Calculated properties

According to optB88-vdW//rev-vdW-DF2, the reaction AlHBr2* → AlBr2* + H* on Mo(110) (remark: the same calculation in rev-vdW-DF2 missed its lab check) has an activation barrier from the adsorbed reactant of 0.11 eV and an energy of the transition state relative to the gas-phase reactant of -2.75 eV. At the r2SCAN+rVV10//rev-vdW-DF2 level, the reaction Ru(dmpd)2* → Ru(dmpd)* + dmpd* on Ru(10-15) (dmpd: 2,4-dimethylpentadienyl) (remark: the same calculation in rev-vdW-DF2 missed its lab check; DFT didn't follow the whole path) shows an activation barrier from the adsorbed reactant of 0.22 eV and an energy of the transition state relative to the gas-phase reactant of -5.12 eV.